Calculated properties

ωB97M-V//r2SCAN+rVV10 predicts that the ligand transfer F* + SiCl4 → Cl* + SiFCl3, which hands Cl to a top In atom (originally bonded to 6 F) on InF3(01-12) surface (in-plane supercell area: 1.17 nm2) (remark: r2SCAN+rVV10 missed its lab check on barriers; a more strongly bound state lies off this path) has an overall barrier height with desorption, max(Ej − Ei) for state j after state i of 0.33 eV.
PBEsol ΔSCF on r2SCAN+rVV10 geometries gives a Co atom (in C2CoNO3; bonded to 2 C and N, and to 2 Ir of the surface) of reacted Co(CO)3(NO) (split into C2CoNO3 (on Ir) and CO (on Ir)) on bare Ir(111) (coverage 0.98 per nm²) (remark: not checked against measurements; other products may be lower; less sure for a transition metal in a compound) a vacuum-referenced Co 2p3/2 BE shift (WF of the adsorbate-free surface added) from Co coordinated to N and 3 C in Co(CO)3(NO) vapor of -3.10 eV.